First-principles data

## Ti2Nb2GaC3 [P63/mmc], (10-10) surface
DFT (r2SCAN) results
work function: 3.7 eV